Computed values

TaV<sub>2</sub>N [No. 12], (001) surface, 8.4-Å-thick slab
functional: HLE17
remark: doubtful
electron work function: 3.7 eV

MoWRh<sub>6</sub>Al<sub>4</sub> [No. 139]
functional: PET-OMat-S (machine-learned potential)
K<sub>0</sub>: 220 GPa